## CdMg₂O₃ (R3, rhombohedral)
r2SCAN results
remark: doubtful
hole effective mass (harmonic mean over directions): 1.042 mₑ

## SnSiO4 (Cmmm)
TASK results
hole effective mass (harmonic mean over directions): 1.398 mₑ

## ordered Sn₀.₃₇₅Si₀.₆₂₅ (P4̄3m, cubic)
PBEsol results
hole effective mass (harmonic mean over directions): 0.159 mₑ
mixing enthalpy (reference states: Si and Sn, both in space group Fd3̄m): 138.7 meV/atom

## ordered Sn₀.₅Si₀.₅SSe (C2, monoclinic)
PBEsol results
hole effective mass (harmonic mean over directions): 0.627 mₑ
maximum phonon frequency at Γ (simulation cell): 539.2 cm-1

## ordered K₂Sn₀.₅Si₀.₅O₃ (P2₁/m, monoclinic)
r2SCAN results
remark: doubtful
hole effective mass (harmonic mean over directions): 1.887 mₑ
mixing energy relative to K₂SnO₃ and K₂SiO₃ in the Pnma structure: 37.14 meV/atom

## ordered ScIn₀.₅Ga₀.₅O₃ (R3, rhombohedral)
PBEsol results
remark: doubtful
hole effective mass (harmonic mean over directions): 1.767 mₑ

## ordered Sn₀.₅Ge₀.₅S₂ (I4₁/a, tetragonal), free-standing 2D crystal, 1 layer
r2SCAN+D3(BJ) results
remark: doubtful
hole effective mass (harmonic mean over directions): 0.737 mₑ

## lanthanum orthoantimonate (Pbcn, orthorhombic)
PBEsol results
hole effective mass (harmonic mean over directions): 1.316 mₑ

## ordered InSe₀.₅S₀.₅ (P3m1, trigonal), free-standing 2D crystal, 2 layers
PBE+D3(BJ) results
hole effective mass (harmonic mean over directions): 2.599 mₑ

## GaSe (C2/m), sheet, 2 layers
r2SCAN+D3(BJ) results
hole effective mass (harmonic mean over directions): 2.223 mₑ

## ZrSn₂S₆, free-standing 2D crystal
PBE results
hole effective mass (harmonic mean over directions): 0.345 mₑ

## YAl4GaN6 (C2)
PBE results
hole effective mass (harmonic mean over directions): 0.558 mₑ

## ordered WSe₁.₅Te₀.₅ (C2/m, monoclinic)
vdW-DF-cx results
hole effective mass (harmonic mean over directions): 1.004 mₑ

## Ga2Al2P3As (Cm)
PW91 results
hole effective mass (harmonic mean over directions): 0.210 mₑ

## Bi4Sb4Te11Se (Pm)
r2SCAN+D3(BJ) results
remark: doubtful: the gap is so narrow that the bands may be inverted
hole effective mass (harmonic mean over directions): 0.047 mₑ

## ordered AlTe₀.₅Se₀.₁₂₅S₀.₃₇₅, free-standing 2D crystal
PBEsol results
hole effective mass (harmonic mean over directions): 0.209 mₑ

## LaLuAl₂O₆ (R3, rhombohedral)
PBE+D3(BJ) results
remark: doubtful
hole effective mass (harmonic mean over directions): 1.700 mₑ

## Rb4CaCd3Cl12 (Im-3m)
LDA results
hole effective mass (harmonic mean over directions): 0.697 mₑ

## ScBiAl₂O₆ (R3, rhombohedral)
WC results
hole effective mass (harmonic mean over directions): 1.569 mₑ

## boron monophosphide (P6₃/mmc, hexagonal), free-standing 2D crystal, 3 layers
r2SCAN results
hole effective mass (harmonic mean over directions): 0.187 mₑ

## β-gallium monosulfide (P6₃/mmc, hexagonal), free-standing 2D crystal, 1 layer
PBE+D3(BJ) results
hole effective mass (harmonic mean over directions): 3.578 mₑ

## Cu2WS2Se2 (Cmm2), sheet, 2 layers
optB88-vdW results
hole effective mass (harmonic mean over directions): 0.618 mₑ

## SnPtS2Se2 (Pm), sheet, 1 layer
LDA results
hole effective mass (harmonic mean over directions): 0.389 mₑ

## HfGe₂SiO₈ (Pm, monoclinic)
PBEsol results
hole effective mass (harmonic mean over directions): 1.514 mₑ

## ordered Ge₀.₂₅Sn₀.₂₅Si₀.₅O₂ (P2/m, monoclinic)
optB86b-vdW results
hole effective mass (harmonic mean over directions): 1.334 mₑ

## ordered Sc₀.₅Al₀.₅N (Cm, monoclinic)
PBE results
remark: doubtful
hole effective mass (harmonic mean over directions): 1.476 mₑ

## ordered Sc₀.₂₅In₀.₂₅Al₀.₃₇₅Ga₀.₁₂₅N (C2/m, monoclinic)
PBEsol results
remark: doubtful
hole effective mass (harmonic mean over directions): 0.699 mₑ

## BeTe (F-43m)
PBE+D3(BJ) results
hole effective mass (harmonic mean over directions): 0.278 mₑ

## B₄PN₃ (P4̄3m, cubic)
PBE results
hole effective mass (harmonic mean over directions): 0.425 mₑ
Voigt–Reuss–Hill shear modulus: 261.9 GPa
Hill Young's modulus E_H: 596.9 GPa
maximum phonon frequency at Γ (simulation cell): 1152 cm-1
mixing energy relative to BN and BP in the F4̄3m structure: 484.4 meV/atom

## Cd6TeSSe4 (Cm)
PBE results
hole effective mass (harmonic mean over directions): 0.185 mₑ
mixing energy relative to Cd₃SSe₂ and Cd₃TeSe₂ in the Cmc21 structure: 2.812 meV/atom

## ZnAlGaSe₄ (I4̄, tetragonal)
PBE results
hole effective mass (harmonic mean over directions): 0.368 mₑ
Voigt–Reuss–Hill shear modulus: 23.77 GPa
Hill Young's modulus E_H: 58.83 GPa
second-order elastic constant C11: 55.74 GPa
second-order elastic constant C12: 25.16 GPa
second-order elastic constant C13: 28.58 GPa

## Bi2Te3 (R-3m)
LDA results
remark: doubtful: the gap is so narrow that the bands may be inverted
hole effective mass (harmonic mean over directions): 0.056 mₑ
measured: hole mass 0.21 m_e (300 K)